RPBE predicts that tetragonal Ag2NaAsS4 [I-42m, tetragonal] has a hole mass (harmonic mean over directions) of 0.695 m_e. Experimentally, unstrained TiOF (rutile, P42/mnm) has a density of 4.22 g/cm³ (X-ray density, X-ray cell). DFT (PBEsol) predicts that rhombohedral TiOF (titanium(III) oxyfluoride) [R-3m, rhombohedral] (ε_biax = -1% in the (0001) plane) has a lattice constant a of 3.413 Å, a lattice constant c of 17.61 Å, a density of 4.649 g/cm³, a mean distance to the nearest neighbour of 2.088 Å, a shortest distance from O to its first shell of neighbours of 2.025 Å and a longest distance from O to its first shell of neighbours of 2.033 Å. DFT (PBEsol) predicts that an isolated sheet of Al2BN3 (both in-plane lattice constants changed by -2%) has a mean distance to the nearest neighbour of 1.547 Å, a height between the outermost atoms of 0.000 Å, a shortest distance from B to its first shell of neighbours of 1.440 Å and a longest distance from B to its first shell of neighbours of 1.440 Å. GFN1-xTB (tight binding) gives rhombohedral Si2CGe [R3m, rhombohedral] (ε_biax = +1% in the (0001) plane) a volume of 17 Å³ per atom.